Q: What does r2SCAN+rVV10 give for YHfNi [Cmcm]?
A: The formation energy is -0.2 eV per atom.

Q: What does r2SCAN give for TaNiOs [P6₃/mmc]?
A: The formation energy is -0.4 eV per atom.

Task: estimate the HSE06+D3 result for As₂Te₂S [R3̄m].
Answer: formation energy 0.0 eV per atom

Q: What does r2SCAN+U give for orthorhombic DyMnO₃?
A: The formation energy is -3.1 eV per atom.

Q: What does r2SCAN give for Ba3Ir [P63/mcm]?
A: The formation energy is -0.2 eV per atom.

Task: estimate the r2SCAN+U result for MgCoZr(PO4)3 [R3c].
Answer: formation energy -2.6 eV per atom

Q: What does r2SCAN give for GeSi₂O₆ [C2]?
A: The formation energy is -2.6 eV per atom.

Q: What does r2SCAN0 give for CaGa₄O₇ [C2/c]?
A: The formation energy is -2.4 eV per atom.

Q: What does r2SCAN give for Na₂TiGeO₅ [P4/nmm]?
A: The formation energy is -2.4 eV per atom.

Task: estimate the r2SCAN result for Ti₃W₁₃ [Amm2].
Answer: formation energy -0.1 eV per atom

Q: What does r2SCAN give for Ti₅Al₂CN₂ [R3m]?
A: The formation energy is -1.2 eV per atom.

Q: What does r2SCAN+rVV10 give for PrPd₂Sn₄ [Pnma]?
A: The formation energy is -0.6 eV per atom.

Q: What does r2SCAN give for MgBe₂Se₃ [Cc]?
A: The formation energy is -1.1 eV per atom.

Q: What does r2SCAN give for GdNpTe₄ [Imm2]?
A: The formation energy is -1.3 eV per atom.

Task: estimate the r2SCAN result for Al4As2O9 [Pbam].
Answer: formation energy -2.6 eV per atom

Q: What does r2SCAN give for Ti2Rh3 [I4/mmm]?
A: The formation energy is -0.8 eV per atom.

Q: What does r2SCAN give for inverse spinel Zn₂SnO₄ [Imma]?
A: The formation energy is -1.7 eV per atom.

Task: estimate the r2SCAN result for ReOs3Si4 [R3].
Answer: formation energy -0.3 eV per atom

Task: estimate the r2SCAN+U result for Na₂CuGaO₄ [P2/m].
Answer: formation energy -1.6 eV per atom

Task: estimate the r2SCAN result for UNbC₂ [R3̄m].
Answer: formation energy -0.5 eV per atom

Task: estimate the rev-vdW-DF2 result for NaHgF₃ [R3c].
Answer: formation energy -2.0 eV per atom

Task: estimate the r2SCAN result for In₂Ge₂O₇ [P2₁/c].
Answer: formation energy -1.8 eV per atom

Q: What does r2SCAN give for Ca₂Ni₃O₈ [C2/m]?
A: The formation energy is -1.7 eV per atom.

Q: What does r2SCAN give for ScPdBC [P4/nmm]?
A: The formation energy is -0.5 eV per atom.